Simulation summary

[r2SCAN meta-GGA] trigonal Pb2SnF6 [P31m]: E_form = -2.46 eV/atom